DFT results

formula & system & theory & remark & result \\
\hline
interstitial H near the interface of SiO2 on Si0.75Ge0.25(110) strained to Si & 1.3 Å into the amorphous SiO2 from interface 1, bonded to 1 O at charge +1, bonded to 1 Si at charge -1 & r2SCAN & one site in one model; its rebonding leaves an atom further out short of a bond; the same calculation in HSE06 missed its lab check & +1/-1 trap level above the Si0.75Ge0.25 valence band edge 0.14 eV \\
Pt on Si's site near the interface of pseudomorphic Si0.75Ge0.25 on Si(001) & 1.9 Å into Si from interface 1, 4-fold Si-coordinated site & r2SCAN & one site in one model & 0/-1 trap level above the Si0.75Ge0.25 valence band edge 0.44 eV \\